According to r2SCAN+D3(BJ), C10H6Cl2N2O4 (space group P-1) (biaxially strained by +1% in the (001) plane) has a longest center-to-vertex distance in the Cl coordination polyhedron of 1.723 angstrom.